Relaxed structures from a DFT study of a Ga dangling bond (backed by three N) near the interface of SiO2 on the polar faces of Al0.25Ga0.75N

They can include metastable forms and reference structures, such as a clean host or a free molecule. Learned potentials proposed many of the starting structures, and made any amorphous part.

A reaction's end (Al20ClGa59H7N75O74Si33), relaxed in r2SCAN:
269
Lattice="11.4786 0 0 -0.4415 11.4701 0 0.8757 -0.6175 24.9292" pbc="T T T"
N 2.25 8.848 0.421
N 8.449 7.193 0.484
N 4.574 11.062 0.564
N 9.349 4.165 0.66
N 6.195 4.901 0.721
N 3.248 5.726 0.692
N 0.108 6.454 0.673
N 5.381 7.935 0.66
N 1.821 0.416 0.845
N 7.17 1.909 0.845
N 0.982 3.402 0.823
N 10.706 9.57 0.816
N 7.733 10.323 0.807
N 10.322 1.143 0.908
N 4.08 2.708 0.937
Ga 7.98 5.417 1.233
Ga 1.87 7.038 1.234
Ga 10.245 7.721 1.211
Ga 4.047 9.3 1.19
Ga 6.743 0.088 1.323
Ga 3.691 0.856 1.278
Ga 11.102 4.707 1.31
Ga 7.168 8.521 1.291
Al 1 10.071 1.262
Al 0.541 1.665 1.436
Ga 8.956 2.4 1.377
Ga 2.732 3.986 1.402
Al 4.97 6.181 1.352
Al 9.433 10.861 1.402
Ga 5.858 3.179 1.479
N 7.971 5.461 3.219
N 1.915 7.025 3.222
N 10.216 7.733 3.187
N 7.098 8.496 3.237
N 4.049 9.235 3.193
N 1.041 9.995 3.176
N 6.712 0.099 3.274
N 3.667 0.867 3.257
N 0.568 1.659 3.299
N 8.909 2.418 3.32
N 2.749 4.012 3.334
N 11.11 4.703 3.257
N 4.948 6.23 3.252
N 9.382 10.806 3.276
N 5.847 3.22 3.391
Ga 0.108 6.495 3.844
Al 5.361 7.997 3.847
Al 2.323 8.771 3.85
Ga 10.72 9.514 3.832
Ga 1.891 0.341 3.851
Ga 10.26 1.137 3.89
Ga 7.144 1.886 3.94
Ga 4.058 2.667 3.924
Ga 0.975 3.453 3.919
Ga 9.328 4.223 3.892
Al 6.255 4.989 3.902
Al 3.203 5.762 3.882
Ga 8.455 7.233 3.864
Ga 7.598 10.286 3.886
Ga 4.509 11.031 3.89
N 1.869 0.355 5.8
N 10.242 1.131 5.823
N 9.367 4.231 5.838
N 6.248 4.988 5.799
N 3.166 5.774 5.782
N 0.123 6.469 5.819
N 8.454 7.256 5.817
N 5.342 8.036 5.761
N 2.338 8.754 5.77
N 10.701 9.527 5.78
N 7.548 10.323 5.842
N 7.113 1.853 5.876
N 4.041 2.668 5.867
N 0.934 3.467 5.85
N 4.522 11.02 5.861
Ga 0.539 1.644 6.42
Ga 8.903 2.415 6.418
Ga 2.719 3.989 6.447
Al 11.11 4.713 6.41
Al 1.868 7.005 6.394
Ga 10.234 7.753 6.42
Al 4.065 9.264 6.434
Ga 0.99 10.035 6.415
Ga 9.355 10.8 6.403
Al 6.687 0.101 6.45
Ga 3.63 0.86 6.458
Ga 5.822 3.203 6.474
Ga 8.003 5.477 6.487
Ga 4.93 6.257 6.501
Ga 7.107 8.517 6.462
N 6.672 0.118 8.344
N 8.886 2.406 8.337
N 11.098 4.682 8.286
N 1.871 6.998 8.285
N 4.097 9.233 8.348
N 9.346 10.794 8.34
N 3.589 0.907 8.428
N 0.552 1.607 8.359
N 5.784 3.243 8.433
N 2.749 3.965 8.392
N 7.946 5.458 8.445
N 10.204 7.774 8.372
N 7.07 8.487 8.428
N 0.978 10.098 8.374
N 4.968 6.251 8.498
Ga 10.216 1.129 8.922
Al 4.04 2.709 8.946
Ga 0.087 6.471 8.875
Al 1.841 0.379 8.96
Ga 7.121 1.917 8.996
Ga 0.963 3.424 8.969
Ga 9.332 4.184 8.978
Ga 2.295 8.777 8.96
Ga 10.682 9.558 8.99
Ga 7.566 10.297 8.96
Ga 4.483 11.033 8.998
Al 6.233 4.966 9.135
Ga 3.165 5.748 9.1
Ga 8.441 7.24 9.061
Al 5.359 8.009 9.121
N 10.199 1.145 10.839
N 4.01 2.726 10.809
N 11.581 6.469 10.772
N 1.815 0.413 10.873
N 7.171 1.913 10.935
N 0.929 3.359 10.902
N 9.336 4.114 10.891
N 2.271 8.771 10.885
N 7.58 10.31 10.874
N 8.492 7.232 11.047
N 10.673 9.58 11.001
N 4.433 11.009 11.003
N 6.236 4.947 11.103
N 3.08 5.802 11.105
N 5.337 8.059 11.077
Ga 3.621 0.945 11.278
Al 0.451 1.626 11.43
Ga 11.11 4.678 11.436
Ga 6.677 0.134 11.518
Al 8.913 2.388 11.517
Al 1.726 7.069 11.494
Ga 10.31 7.732 11.461
Ga 1.005 10.076 11.545
Ga 9.306 10.857 11.467
Ga 5.762 3.094 11.607
Ga 2.659 3.927 11.67
Ga 8.082 5.395 11.685
Ga 7.167 8.554 11.653
Al 3.948 9.255 11.677
Ga 4.899 6.248 11.827
O 11.638 1.233 13.124
O 5.296 2.135 13.128
O 9.167 2.207 13.234
H 2.681 3.709 13.182
O 11.295 5.007 13.195
O 6.89 -0.161 13.269
Cl 0.51 7.809 13.318
O 3.322 9.066 13.291
O 8.637 5.254 13.404
O 7.674 8.917 13.389
O 1.146 10.732 13.369
H 1.028 0.116 13.462
O 9.095 11.12 13.64
O 5.001 6.237 13.662
Si 10.203 1.203 13.918
Si 7.541 10.4 13.992
Si 10.046 5.176 14.185
H 1.085 10.178 14.171
Si 5.372 2.328 14.729
Si 3.315 9.121 14.905
O 6.457 3.528 14.983
Si 4.358 6.27 15.141
O 10.115 6.519 15.142
O 3.846 2.618 15.214
O 3.168 5.151 15.225
O 4.398 10.253 15.196
O 10.23 3.982 15.26
O 10.649 1.461 15.447
O 3.63 7.671 15.472
O 7.066 10.463 15.539
O 5.9 1.107 15.644
O 1.27 3.194 15.665
O 1.898 9.49 15.718
Si 2.815 3.692 15.833
Si 11.181 2.927 15.999
Si 5.576 11.008 15.972
O 7.952 5.452 16.094
Si 7.299 3.956 16.292
O 5.403 6.198 16.402
Si 9.088 6.61 16.376
O 8.722 8.2 16.597
O 10.966 9.652 16.684
O 8.349 2.844 16.828
Si 1.043 9.37 17.127
O 3.108 3.779 17.401
Si 9.531 9.349 17.426
O 6.234 4.053 17.521
O 5.284 10.661 17.507
O 10.837 2.988 17.587
O 9.693 6.178 17.821
O 8.629 10.669 17.76
Si 5.83 5.586 17.854
O 1.14 7.938 17.924
Si 9.305 2.873 18.152
O 1.564 10.534 18.157
O 7.134 6.2 18.648
Si 3.25 4.611 18.758
O 4.546 5.591 18.82
O 1.963 5.568 18.924
O 9.976 8.847 18.906
O 9.176 1.517 19.001
Si 8.67 5.723 19.003
Si 5.576 -0.392 19.053
Si 8.618 0.013 19.121
O 8.854 4.111 19.111
O 4.608 0.91 19.178
Si 1.512 7.076 19.275
O 7.059 0.073 19.453
Si 1.797 -0.371 19.679
O 3.446 3.443 19.837
O 4.615 9.748 19.85
O 2.167 1.189 19.87
O 2.748 7.843 19.976
Si 3.638 1.865 20.081
O 11.308 10.85 20.103
Si 10.111 9.786 20.23
O 11.764 6.839 20.335
O 9.117 6.441 20.372
O 8.801 10.697 20.397
Si 3.383 9.135 20.715
O 2.263 10.3 20.749
Si 10.385 7.094 21.134
O 10.296 8.691 21.38
O 4.299 1.904 21.547
O 5.744 -0.252 22.09
O 3.659 8.687 22.26
Si 5.22 1.162 22.616
O 10.211 6.465 22.659
O 6.162 8.634 23.129
O 5.319 4.175 23.214
O 1.542 7.315 23.203
O 8.754 4.112 23.343
O 11.481 4.227 23.271
O 2.723 4.721 23.309
O 6.425 1.934 23.383
O 10.139 1.91 23.364
O 7.408 6.265 23.374
O 8.166 -0.554 23.542
O 1.514 0.894 23.471
O 4.678 6.603 23.505
O 8.745 8.341 23.502
Si 2.666 8.397 23.528
Ga 5.984 10.364 23.514
Ga 1.148 5.576 23.647
O 1.955 9.875 23.631
O 10.306 10.367 23.601
Ga 6.994 3.724 23.707
Si 8.964 6.761 23.67
O 4.099 0.649 23.752
Si 10.174 3.457 23.771
Si 4.175 5.08 23.816
Si 6.143 7.233 23.809
Ga 11.247 0.608 23.856
Si 2.672 -0.049 24.015
Si 8.831 9.865 23.963
H 8.001 1.266 24.748
H 1.885 2.773 24.726
H 11.529 9.044 24.724
H 5.051 2.144 24.854

A reaction's end (Al20ClGa59H7N75O74Si33), relaxed in r2SCAN:
269
Lattice="11.4786 0 0 -0.4415 11.4701 0 0.8757 -0.6175 24.9292" pbc="T T T"
N 2.251 8.832 0.419
N 8.444 7.174 0.483
N 9.349 4.149 0.645
N 5.376 7.92 0.648
N 4.571 11.045 0.551
N 6.194 4.886 0.713
N 3.247 5.71 0.679
N 0.107 6.439 0.659
N 1.819 0.403 0.839
N 7.169 1.894 0.833
N 0.981 3.386 0.809
N 10.701 9.553 0.809
N 7.73 10.311 0.806
N 10.321 1.129 0.897
N 4.076 2.691 0.926
Ga 7.979 5.397 1.226
Ga 1.868 7.019 1.225
Ga 10.242 7.703 1.202
Ga 4.045 9.284 1.183
Ga 6.738 0.075 1.311
Ga 3.689 0.838 1.268
Ga 11.1 4.691 1.295
Al 4.968 6.165 1.341
Ga 7.163 8.507 1.281
Al 0.995 10.055 1.25
Al 0.54 1.651 1.425
Ga 8.955 2.385 1.365
Ga 2.73 3.97 1.39
Al 9.431 10.847 1.394
Ga 5.855 3.161 1.465
N 3.665 0.847 3.247
N 11.107 4.684 3.24
N 7.971 5.44 3.208
N 4.945 6.212 3.241
N 1.913 7.004 3.211
N 10.214 7.713 3.177
N 7.093 8.477 3.222
N 4.046 9.217 3.183
N 1.039 9.976 3.166
N 6.708 0.083 3.261
N 0.568 1.642 3.287
N 8.906 2.403 3.307
N 2.746 3.993 3.323
N 9.38 10.788 3.267
N 5.845 3.201 3.376
Ga 1.888 0.322 3.838
Ga 0.105 6.473 3.831
Ga 8.449 7.214 3.849
Al 5.359 7.979 3.834
Al 2.321 8.75 3.838
Ga 10.717 9.494 3.821
Ga 10.258 1.123 3.875
Ga 7.143 1.868 3.928
Ga 4.057 2.648 3.907
Ga 0.969 3.436 3.908
Ga 9.33 4.205 3.885
Al 6.254 4.968 3.887
Al 3.2 5.742 3.871
Ga 7.592 10.268 3.868
Ga 4.508 11.012 3.88
N 5.34 8.018 5.746
N 1.867 0.333 5.789
N 10.24 1.116 5.804
N 4.042 2.644 5.849
N 0.926 3.446 5.838
N 9.371 4.214 5.832
N 6.249 4.965 5.782
N 3.162 5.75 5.772
N 0.12 6.442 5.801
N 8.444 7.236 5.798
N 2.336 8.727 5.761
N 10.698 9.504 5.77
N 7.538 10.302 5.819
N 7.114 1.833 5.864
N 4.521 10.998 5.852
Al 6.689 0.082 6.44
Ga 3.631 0.84 6.437
Ga 0.533 1.625 6.408
Ga 8.904 2.398 6.409
Ga 2.713 3.958 6.427
Al 11.111 4.695 6.418
Al 1.857 6.976 6.383
Ga 10.226 7.719 6.396
Al 4.063 9.241 6.417
Ga 0.99 10.011 6.395
Ga 9.342 10.786 6.369
Ga 5.823 3.182 6.46
Ga 8.002 5.457 6.477
Ga 4.935 6.236 6.475
Ga 7.104 8.5 6.451
N 6.675 0.102 8.338
N 0.551 1.581 8.347
N 8.89 2.387 8.326
N 11.104 4.667 8.301
N 1.854 6.959 8.278
N 10.184 7.733 8.335
N 4.091 9.211 8.341
N 9.322 10.786 8.293
N 3.593 0.881 8.409
N 5.783 3.221 8.419
N 2.742 3.917 8.364
N 7.945 5.435 8.428
N 7.06 8.474 8.417
N 0.985 10.064 8.365
N 4.978 6.233 8.463
Al 1.847 0.361 8.918
Ga 10.213 1.101 8.917
Al 4.042 2.682 8.927
Ga 0.06 6.464 8.92
Ga 2.3 8.723 8.924
Ga 10.638 9.526 8.899
Ga 7.13 1.904 8.991
Ga 0.959 3.392 8.982
Ga 9.328 4.166 8.976
Ga 3.182 5.696 9.038
Ga 7.569 10.277 8.964
Ga 4.489 11.017 8.97
Al 6.235 4.946 9.115
Ga 8.427 7.221 9.063
Al 5.356 7.985 9.106
N 10.203 1.113 10.822
N 4.014 2.688 10.791
N 11.546 6.485 10.829
N 10.631 9.569 10.837
N 1.84 0.359 10.861
N 7.184 1.907 10.931
N 0.925 3.306 10.923
N 9.326 4.1 10.886
N 2.267 8.706 10.899
N 7.586 10.29 10.883
N 3.124 5.72 10.987
N 8.438 7.221 11.02
N 4.444 10.998 10.989
N 6.23 4.929 11.079
N 5.29 8.052 11.08
Ga 0.921 10.019 11.232
Ga 3.633 0.924 11.262
Ga 11.099 4.659 11.434
Al 1.766 6.925 11.442
Ga 6.706 0.128 11.505
Al 0.452 1.55 11.472
Al 8.943 2.365 11.523
Ga 9.329 10.825 11.496
Ga 5.769 3.084 11.593
Ga 2.67 3.896 11.647
Ga 10.236 7.759 11.588
Al 3.94 9.282 11.605
Ga 8.072 5.391 11.669
Ga 7.144 8.537 11.665
Ga 4.886 6.207 11.798
O 11.688 0.949 13.084
O 5.276 2.197 13.139
O 9.304 2.182 13.217
H 2.724 3.787 13.172
O 11.218 4.948 13.197
O 10.525 8.507 13.198
O 6.872 -0.055 13.273
H 2.418 8.577 13.252
O 3.069 9.358 13.329
O 8.577 5.259 13.41
O 7.423 8.938 13.434
O 4.985 6.23 13.642
Cl 1.627 6.981 13.583
O 9.036 11.088 13.65
Si 10.297 1.11 13.897
H 10.432 7.951 13.985
Si 7.472 10.441 13.996
Si 9.987 5.157 14.182
Si 5.365 2.446 14.727
O 6.477 3.624 14.947
Si 3.309 9.326 15.04
Si 4.418 6.378 15.146
O 10.115 6.533 15.12
O 4.358 10.508 15.059
O 3.849 2.771 15.208
O 10.174 4.006 15.299
O 10.728 1.483 15.412
O 3.21 5.306 15.4
O 3.861 7.889 15.373
O 1.258 3.335 15.647
O 7.004 10.551 15.551
O 5.899 1.259 15.695
Si 2.806 3.806 15.874
O 1.963 9.561 15.894
Si 5.982 -0.318 15.958
Si 11.184 2.96 15.977
O 7.971 5.491 16.108
Si 7.304 3.999 16.28
O 5.461 6.321 16.409
Si 9.106 6.644 16.38
O 8.745 8.234 16.588
O 10.97 9.694 16.713
O 8.323 2.864 16.826
Si 1.019 9.432 17.226
Si 9.532 9.388 17.431
O 5.13 10.715 17.449
O 3.048 3.768 17.457
O 6.211 4.107 17.484
O 10.832 2.981 17.571
O 8.612 10.697 17.739
Si 5.835 5.639 17.842
O 9.707 6.221 17.828
O 1.119 7.979 17.979
Si 9.301 2.886 18.134
O 1.497 10.588 18.274
O 7.139 6.223 18.655
Si 3.24 4.643 18.782
O 4.533 5.629 18.787
O 9.974 8.905 18.92
Si 5.504 -0.346 19.012
O 9.148 1.539 18.995
O 1.96 5.608 18.965
Si 8.675 5.743 18.998
Si 8.579 0.038 19.092
O 8.862 4.132 19.09
O 4.553 0.961 19.178
Si 1.5 7.111 19.319
O 7.007 0.096 19.355
Si 1.747 -0.314 19.793
O 4.561 9.8 19.828
O 3.45 3.496 19.885
O 2.131 1.245 19.966
O 2.728 7.89 20.017
Si 3.614 1.913 20.117
O 11.261 10.896 20.232
Si 10.061 9.824 20.263
O 9.109 6.447 20.377
O 11.751 6.875 20.373
O 8.733 10.719 20.38
Si 3.365 9.186 20.743
O 2.244 10.35 20.831
Si 10.36 7.114 21.15
O 10.225 8.706 21.395
O 4.311 1.923 21.566
O 5.764 -0.25 22.071
O 3.672 8.722 22.279
Si 5.227 1.152 22.616
O 10.206 6.466 22.666
O 6.164 8.618 23.11
O 5.326 4.176 23.197
O 1.565 7.294 23.184
O 10.142 1.897 23.348
O 8.755 4.101 23.331
O 11.478 4.218 23.254
O 2.724 4.697 23.299
O 6.423 1.925 23.395
O 7.401 6.247 23.368
O 8.161 -0.57 23.537
O 1.515 0.875 23.459
O 4.667 6.597 23.493
O 8.729 8.324 23.519
Si 2.672 8.384 23.532
Ga 5.98 10.346 23.499
Ga 1.152 5.56 23.633
O 1.932 9.848 23.649
O 10.299 10.352 23.598
O 4.102 0.609 23.737
Ga 6.995 3.718 23.7
Si 8.954 6.743 23.674
Ga 11.246 0.593 23.845
Si 10.175 3.445 23.756
Si 4.175 5.067 23.803
Si 6.136 7.22 23.797
Si 2.669 -0.072 24.008
Si 8.825 9.851 23.965
H 7.999 1.251 24.736
H 1.885 2.757 24.712
H 11.525 9.028 24.717
H 5.053 2.127 24.844

A reaction's end (Al20ClGa59H7N75O74Si33), relaxed in r2SCAN:
269
Lattice="11.4786 0 0 -0.4415 11.4701 0 0.8757 -0.6175 24.9292" pbc="T T T"
N 2.268 8.843 0.446
N 8.467 7.173 0.487
N 4.593 11.056 0.576
N 9.373 4.155 0.676
N 6.213 4.893 0.741
N 3.267 5.718 0.709
N 0.131 6.447 0.69
N 5.395 7.929 0.675
N 1.003 3.394 0.837
N 10.722 9.562 0.836
N 7.754 10.319 0.83
N 1.845 0.414 0.86
N 10.343 1.133 0.921
N 7.192 1.902 0.86
N 4.101 2.697 0.948
Ga 8.001 5.404 1.248
Ga 10.263 7.711 1.223
Ga 4.067 9.296 1.209
Ga 6.762 0.081 1.336
Ga 3.712 0.847 1.295
Ga 11.124 4.699 1.326
Ga 1.89 7.031 1.256
Ga 7.19 8.511 1.297
Al 1.017 10.068 1.277
Al 0.562 1.658 1.449
Ga 8.98 2.39 1.393
Ga 2.754 3.976 1.415
Al 4.99 6.173 1.368
Al 9.453 10.854 1.424
Ga 5.878 3.168 1.494
N 7.997 5.449 3.236
N 1.94 7.014 3.243
N 10.241 7.721 3.202
N 7.123 8.483 3.246
N 4.074 9.226 3.21
N 1.066 9.985 3.191
N 6.738 0.089 3.287
N 3.692 0.856 3.273
N 0.594 1.647 3.312
N 8.937 2.406 3.337
N 2.774 4 3.348
N 11.136 4.69 3.273
N 4.973 6.22 3.268
N 9.41 10.796 3.298
N 5.873 3.208 3.406
Ga 1.916 0.33 3.866
Ga 10.29 1.128 3.911
Ga 4.084 2.656 3.938
Ga 1.001 3.438 3.937
Ga 9.356 4.21 3.91
Al 6.28 4.978 3.916
Al 3.229 5.749 3.896
Ga 0.132 6.482 3.859
Ga 8.479 7.222 3.878
Al 5.388 7.987 3.859
Al 2.349 8.763 3.867
Ga 10.748 9.502 3.85
Ga 7.623 10.274 3.898
Ga 4.537 11.022 3.906
Ga 7.172 1.874 3.954
N 1.9 0.339 5.812
N 10.281 1.119 5.845
N 6.278 4.976 5.815
N 3.196 5.758 5.796
N 0.151 6.451 5.834
N 8.482 7.244 5.832
N 5.373 8.024 5.773
N 2.369 8.742 5.789
N 10.737 9.513 5.801
N 7.149 1.84 5.889
N 4.07 2.655 5.88
N 0.964 3.445 5.868
N 9.4 4.216 5.857
N 7.578 10.308 5.854
N 4.557 11.01 5.873
Ga 8.938 2.398 6.437
Al 11.145 4.693 6.429
Al 1.898 6.989 6.4
Ga 10.264 7.737 6.431
Al 4.1 9.256 6.444
Ga 1.026 10.027 6.439
Ga 9.386 10.787 6.413
Al 6.723 0.089 6.466
Ga 3.659 0.845 6.471
Ga 0.58 1.623 6.455
Ga 5.854 3.185 6.482
Ga 2.746 3.972 6.463
Ga 8.035 5.462 6.499
Ga 4.96 6.247 6.512
Ga 7.135 8.505 6.479
N 11.142 4.658 8.309
N 1.903 6.974 8.289
N 9.382 10.78 8.346
N 6.718 0.108 8.36
N 3.625 0.891 8.429
N 0.61 1.572 8.4
N 8.93 2.383 8.357
N 5.818 3.221 8.439
N 2.774 3.942 8.406
N 10.235 7.755 8.385
N 7.097 8.473 8.449
N 4.138 9.231 8.356
N 1.027 10.083 8.409
N 7.981 5.44 8.456
N 4.998 6.245 8.515
Ga 10.266 1.106 8.949
Ga 0.12 6.453 8.883
Ga 2.349 8.746 8.947
Al 1.913 0.358 9.028
Ga 7.163 1.904 9.016
Al 4.069 2.682 8.951
Ga 0.996 3.389 9.013
Ga 9.371 4.163 8.987
Ga 10.715 9.547 8.986
Ga 7.609 10.283 8.978
Ga 4.519 11.042 9.012
Al 6.261 4.945 9.127
Ga 3.195 5.721 9.099
Ga 8.468 7.226 9.07
Al 5.382 8.01 9.146
N 4.034 2.719 10.795
N 0.133 6.457 10.786
N 10.263 1.116 10.856
N 9.379 4.093 10.896
N 2.343 8.711 10.875
N 7.64 10.283 10.893
N 1.929 0.356 10.988
N 7.216 1.906 10.97
N 0.954 3.305 10.956
N 10.716 9.568 10.985
N 4.502 11.032 10.986
N 6.258 4.921 11.08
N 3.104 5.771 11.104
N 8.513 7.216 11.06
N 5.335 8.078 11.126
Ga 6.745 0.108 11.517
Ga 3.748 0.974 11.48
Al 0.515 1.542 11.534
Al 8.979 2.362 11.538
Ga 11.145 4.653 11.451
Al 1.761 7.032 11.468
Ga 10.331 7.722 11.454
Ga 1.069 10.002 11.5
Ga 9.362 10.843 11.508
Ga 5.776 3.068 11.594
Ga 2.696 3.897 11.675
Ga 8.095 5.364 11.654
Ga 7.186 8.539 11.681
Al 3.951 9.346 11.691
Ga 4.929 6.226 11.795
O 5.098 1.978 13.056
O 11.707 1.002 13.161
O 9.275 2.133 13.231
H 2.722 3.678 13.184
O 11.275 5.168 13.181
O 3.062 9.703 13.223
O 6.91 -0.188 13.274
Cl 0.503 8.078 13.283
O 8.585 5.137 13.374
O 7.645 8.873 13.431
O 5.085 6.106 13.613
O 9.109 11.043 13.648
Si 10.289 1.1 13.931
Si 7.556 10.373 14.011
Si 9.995 5.18 14.145
Si 5.243 2.201 14.679
O 6.406 3.356 14.841
O 3.281 7.589 14.777
Si 3.196 9.196 14.785
Si 4.233 6.289 14.971
O 9.984 6.565 15.047
O 3.163 5.082 15.137
O 3.784 2.588 15.247
O 10.199 3.981 15.193
O 4.621 9.793 15.197
O 5.681 0.91 15.532
O 10.605 1.449 15.473
O 1.234 3.072 15.596
O 7.108 10.491 15.563
Si 2.729 3.68 15.823
H 0.726 6.285 15.763
O 7.778 5.534 15.931
O 2.006 9.551 15.855
Si 5.557 10.858 15.947
Si 11.141 2.933 15.964
Si 7.166 4.005 16.123
O 5.158 6.491 16.325
Si 8.936 6.669 16.264
O 0.831 5.655 16.481
O 8.688 8.268 16.554
O 10.996 9.644 16.692
O 8.218 2.958 16.767
H 11.544 5.801 17.047
O 6.007 4.2 17.244
Si 1.071 9.432 17.193
O 2.953 3.826 17.397
Si 9.538 9.387 17.398
O 10.732 3.074 17.539
O 5.194 10.623 17.487
Si 5.678 5.725 17.685
O 9.559 6.169 17.689
O 8.656 10.722 17.715
O 1.172 8.016 18.022
Si 9.193 2.951 18.076
O 1.531 10.614 18.225
O 7.021 6.261 18.49
O 4.455 5.661 18.723
Si 3.189 4.639 18.751
O 9.066 1.589 18.912
Si 8.539 5.772 18.907
O 9.945 8.893 18.892
Si 5.534 -0.406 19.03
Si 8.589 0.062 19.054
O 8.713 4.166 19.055
O 1.924 5.577 19.096
O 4.571 0.896 19.174
O 7.027 0.058 19.377
Si 1.496 7.11 19.357
Si 1.786 -0.329 19.758
O 3.506 3.458 19.795
O 4.599 9.745 19.863
O 2.154 1.233 19.953
Si 3.646 1.885 20.089
O 2.72 7.858 20.093
Si 10.063 9.828 20.225
O 11.309 10.842 20.197
O 9.017 6.5 20.261
O 11.676 6.908 20.333
O 8.789 10.793 20.347
Si 3.383 9.165 20.771
O 2.281 10.348 20.808
Si 10.268 7.124 21.085
O 10.137 8.712 21.369
O 4.343 1.926 21.542
O 5.778 -0.246 22.09
O 3.685 8.733 22.317
Si 5.24 1.163 22.617
O 10.123 6.444 22.583
O 6.178 8.629 23.14
O 5.336 4.18 23.228
O 1.567 7.31 23.218
O 11.476 4.259 23.282
O 2.739 4.701 23.328
O 6.437 1.932 23.403
O 10.171 1.913 23.372
O 8.766 4.107 23.37
O 7.395 6.25 23.388
O 1.528 0.889 23.488
O 4.673 6.606 23.523
Ga 5.998 10.36 23.52
O 8.183 -0.565 23.56
O 8.745 8.324 23.553
Si 2.681 8.397 23.563
O 10.32 10.354 23.614
O 4.112 0.636 23.741
Ga 7.006 3.72 23.727
Ga 1.176 5.573 23.663
Si 8.952 6.738 23.673
O 1.944 9.864 23.672
Si 10.191 3.458 23.787
Si 4.189 5.075 23.834
Si 6.142 7.23 23.825
Ga 11.261 0.597 23.869
Si 2.687 -0.056 24.028
Si 8.847 9.854 23.986
H 1.907 2.765 24.74
H 11.545 9.041 24.744
H 8.024 1.26 24.763
H 5.076 2.129 24.865
